First-principles data

PBEsol predicts that a 2D sheet of Sc2Sb2SeS2Te3 (remark: doubtful) has an electron affinity χ of 4.68 eV.
PBEsol predicts that a (11-20)-oriented surface of InAlN2 (P3m1) (thickness t = 6.6 Å) has an electron affinity χ of 4.33 eV.
SCAN gives the (100) surface of LiBeAs (P4/nmm) (11.2 Å film) an electron affinity χ of 2.80 eV.
PBEsol predicts that a (110)-oriented surface of chalcopyrite AgInSe2 (thickness t = 12.9 Å) has an electron affinity χ of 4.78 eV.
PBE0@PBE predicts that a 2D sheet of 2H-WTe2 (1-layer) has an electron affinity χ of 2.89 eV.
revPBE+D3(BJ) gives a sheet of PbSnO2 (P4/nmm) (5 layers) (remark: doubtful) an electron affinity χ of 2.39 eV.
r2SCAN gives a (111)-oriented surface of diamond (C) (hydrogen-terminated film, 8.2 Å thick) an electron affinity χ of 0.48 eV.
PBE0 predicts that a (11-20)-oriented surface of MgInAlO4 (R3m) (thickness t = 6.6 Å) has an electron affinity χ of 3.21 eV.